DFT results

| crystal | case | functional | remark | thermochemical reaction threshold ΔE(0 K) [eV] |
|---|---|---|---|---|
| the gas-phase ion-pair formation e⁻ + Ta(allyl)Cl4 → Ta(allyl)Cl3⁺ + Cl⁻ + e⁻ | - | r²SCAN-D4//ωB97X-D3(BJ) | not checked against measurements | 6.74 |
| gas-phase dissociative ionization e⁻ + GaH2(OMe) → GaH(OMe)⁺ + H + 2 e⁻ | - | PBE0-D3(BJ)//ωB97X-D3(BJ) | not checked against measurements | 10.34 |
| gas-phase dissociative electron attachment e⁻ + ZnMeI → ZnMe⁻ + I | - | ωB97M-V//ωB97X-D3(BJ) | not checked against measurements | 2.61 |
| gas-phase dissociative electron attachment e⁻ + InMe(NMe2) → InMe⁻ + NMe2 | - | B2GP-PLYP-D3(BJ)//ωB97X-D3(BJ) | not checked against measurements | 0.96 |
| the gas-phase dissociative ionization e⁻ + InMe(dmp) → InMe⁺ + dmp + 2 e⁻ | dmp: 3-dimethylaminopropyl | r²SCAN-D4//ωB97X-D3(BJ) | not checked against measurements | 8.75 |
| gas-phase dissociative electron attachment e⁻ + TaO(OMe)2 → Ta(OMe)2 + O⁻ | - | ωB97M-V//ωB97X-D3(BJ) | not checked against measurements; a ground state's spin is unsure | 6.06 |
| gas-phase dissociative ionization e⁻ + Sb(OMe)2 → Sb(OMe)⁺ + OCH3 + 2 e⁻ | - | ωB97M-V//ωB97X-D3(BJ) | not checked against measurements | 10.52 |
| gas-phase negative ion formation via e⁻ + CoF(CO)₂ → Co(CO)₂ + F⁻ | - | PBE0-D3(BJ)//ωB97X-D3(BJ) | not checked against measurements; the double hybrid and the other functionals disagree | 1.37 |